monolayer WSSe (S side down) on HfN(100)
functional: r2SCAN+rVV10 with HSE06 band edges
remark: this method failed a lab check: a barrier's change between two contacts, against spectra
Schottky barrier Φ<sub>n</sub>: 0.412 eV
Schottky barrier Φ<sub>p</sub>: 1.52 eV

CuPd(110) on top of baddeleyite-type HfO<sub>2</sub>(111)
functional: r2SCAN+rVV10 with HSE06 band edges
Schottky barrier Φ<sub>n</sub>: 2.23 eV

film of TiN(100) on FeAs<sub>2</sub>(101)
functional: r2SCAN+rVV10
remark: this method failed a lab check: work of separation
work of separation: 1.66 J m⁻²

2D heterostructure PbI<sub>2</sub>/SnS<sub>2</sub>
functional: HSE06 with r2SCAN's spin-orbit shift
calculated E<sub>g</sub>(SnS<sub>2</sub>): 2.46 eV
calculated E<sub>g</sub>(PbI<sub>2</sub>): 2.54 eV

film of Pt<sub>2</sub>B(0001) on CoSn<sub>2</sub>(110), fit 4
functional: r2SCAN+rVV10
work of separation: 2.95 J m⁻²
closest atomic contact across the interface: 2.68 Å
work function difference (Pt<sub>2</sub>B minus CoSn<sub>2</sub>): 0.863 eV

FeSi(100)/SnO<sub>2</sub>(100)
functional: r2SCAN+rVV10 with HSE06 band edges
valence band discontinuity ΔE<sub>v</sub> (positive if higher in FeSi): 2.48 eV
conduction band discontinuity ΔE<sub>c</sub> (positive if higher in FeSi): 1.08 eV

film of Au(111) on K<sub>2</sub>Te(111)
functional: r2SCAN+rVV10
closest atomic contact across the interface: 2.94 Å
interface dipole potential: 3.02 eV

a-Sc<sub>2</sub>O<sub>3</sub> on a GaN substrate
functional: r2SCAN with hybrid band edges
remark: a learned potential made the glass
valence band offset (VBO, barrier for holes): 1.07 eV
observed: the interface of GaN with Sc2O3: valence band offset 0.4 eV (GaN's edge is the higher, plasma-enhanced MBE film, XPS)